First-principles data

tetragonal PtRuCuAl [#131] / PBEsol / net magnetization 0.12 Bohr magnetons per atom
triclinic CuMn2As2O8 [#2], constrained to the CuZn2As2O8 lattice / mTASK / net magnetization 0.85 Bohr magnetons per atom
cubic Pd7Co [#225] / r2SCAN+rVV10 / net magnetization 0.63 Bohr magnetons per atom
monoclinic ordered MgScMo0.5W0.5O4 [#12], uniaxial [010] strain of +1.5% / r2SCAN+D3(BJ)-ATM (remark: not the ground state) / net magnetization 0.00 Bohr magnetons per atom
trigonal NbMoSeTe3 [#156], +3% (0001) biaxial strain / optB86b-vdW (remark: doubtful: a missing or small moment may come from starting with too little spin, or none) / net magnetization 0.00 Bohr magnetons per atom
CaF2-type CrO2 / HSE06 / net magnetization 0.67 Bohr magnetons per atom; vs measured: CrO2 (rutile, P42/mnm): saturation moment per atom 0.67 μB (0 K)
orthorhombic CuSiO3 [#51] / rev-vdW-DF2+U (remark: not the ground state) / net magnetization 0.20 Bohr magnetons per atom
orthorhombic LaFeO3 [#74] / BEEF-vdW / net magnetization 0.72 Bohr magnetons per atom; vs measured: LaFeO3 (orthorhombic perovskite, Pnma): saturation moment per atom 0.0088 μB (single crystal, in a saturating field, weak ferromagnetic moment of canted antiferromagnet)
hexagonal FeTe [#194], constrained to the PdTe lattice / r²SCAN / net magnetization 1.62 Bohr magnetons per atom
triclinic Mn2AsPSe8 [#2] / rVV10 / net magnetization 0.38 Bohr magnetons per atom
trigonal CrHfAs2 [#164], +1% (0001) biaxial strain / HSE06 / net magnetization 0.00 Bohr magnetons per atom
rhombohedral CsOsF6 [#166], +3.6% [1-100]/[11-20] shear strain / LDA / net magnetization 0.38 Bohr magnetons per atom